At the LDA level, SnZnS2 (R3m, no. 160) (+1.5% biaxial strain in the (0001) plane) shows a volume of 23.1 Å³ per atom. According to GGA-PBEsol, MoO3 (P6_3, no. 173) (remark: without LO-TO splitting) has a highest zone-center phonon frequency of 967 cm⁻¹. Experiment gives MoO3 (Pnma) a highest zone-centre phonon of 1004 cm⁻¹ (298 K, b_u Mo-O stretch, infrared). According to HSE12s, MoVS2Se2 (P3m1, no. 156) (at 3 GPa) has a calculated band gap of 0.00 eV. At the SevenNet-0 (machine-learned potential) level, TiCo5 (Cmmm, no. 65) shows a volume of 11.3 Å³ per atom. According to SevenNet-l3i5+D3(BJ) (machine-learned potential), Li2TaBiO6 (R3, no. 146) has a volume of 11.2 Å³ per atom. According to r²SCAN, ScNi5 (Cmmm, no. 65) has a lowest optical phonon at the zone centre (negative if imaginary) of 149.2 cm⁻¹. According to PBEsol+D3(BJ), montroydite (HgO) (Pnma, no. 62) (+2% biaxial strain in the (001) plane, other dimensions held) (remark: doubtful: it relaxed to a cell whose proportions differ from the given one's by over 8%; without LO-TO splitting) has a highest zone-center phonon frequency of 474 cm⁻¹. At the GGA-PBEsol level, TiAgZnAl (Pmmm, no. 47) (remark: without LO-TO splitting) shows a highest zone-center phonon frequency of 331 cm⁻¹.